Task: estimate the r²SCAN+rVV10 result for interstitial B in 2H-WS2 in P63/mmc.
Answer: d_min(B–S), q = +1 1.66 Å, d_min(B–S), q = 0 1.68 Å and d_min(B–S), q = -1 1.71 Å